First-principles data

PET-OMAD-S (machine-learned potential) gives CaYRhGa (Amm2) a lowest optical-branch frequency at the BZ center (negative for an imaginary mode) of 104.3 cm-1.
PET-OMat-S (machine-learned potential) gives In5N3As2 (R-3m) a lowest optical-branch frequency at the BZ center (negative for an imaginary mode) of 47.70 cm-1.
MACE-MPA-0 (machine-learned potential) predicts that ZrTa2WC4 (No. 160) has a lowest optical-branch frequency at the BZ center (negative for an imaginary mode) of 57.63 cm-1.
DFT-PBEsol gives Sr3Mg2Au3Sn (No. 38) a lowest optical-branch frequency at the BZ center (negative for an imaginary mode) of 46.73 cm-1.
DFT-r2SCAN predicts that Fe3Pt2Ni (No. 12) has a lowest optical-branch frequency at the BZ center (negative for an imaginary mode) of 62.22 cm-1.
SevenNet-0 (machine-learned potential) predicts that YWN3 (No. 12) (remark: doubtful: it relaxed to a cell whose proportions differ from the given one's by over 8%) has a lowest optical-branch frequency at the BZ center (negative for an imaginary mode) of 69.91 cm-1.
PET-OMat-S (machine-learned potential) gives CsLiI2 (No. 71) a lowest optical-branch frequency at the BZ center (negative for an imaginary mode) of 17.37 cm-1.
DFT-PBEsol predicts that InBiO4 (No. 65) has a lowest optical-branch frequency at the BZ center (negative for an imaginary mode) of 58.14 cm-1.
DFT-PBEsol gives CaFeNiAs2 (No. 119) (remark: not the ground state) a lowest optical-branch frequency at the BZ center (negative for an imaginary mode) of 114.2 cm-1.
DFT-PBEsol predicts that HfTiSi (No. 62) has a lowest optical-branch frequency at the BZ center (negative for an imaginary mode) of 95.43 cm-1.
DFT-PBEsol predicts that ZrRhAs (No. 189) has a lowest optical-branch frequency at the BZ center (negative for an imaginary mode) of 83.06 cm-1.
DFT-PBEsol gives Ga2Al3As3Sb2 (No. 119) a lowest optical-branch frequency at the BZ center (negative for an imaginary mode) of 50.30 cm-1.
DFT-PBEsol predicts that CrFe5Ni6 (No. 12) (remark: doubtful) has a lowest optical-branch frequency at the BZ center (negative for an imaginary mode) of 124.9 cm-1.
DFT-PBEsol gives Ru4RhPt3 (No. 99) a lowest optical-branch frequency at the BZ center (negative for an imaginary mode) of 60.33 cm-1.
DFT-PBEsol gives HgZn4Te5 (No. 160) a lowest optical-branch frequency at the BZ center (negative for an imaginary mode) of 20.68 cm-1.
MACE-MPA-0 (machine-learned potential) predicts that CaIrSn (No. 129) has a lowest optical-branch frequency at the BZ center (negative for an imaginary mode) of 72.97 cm-1.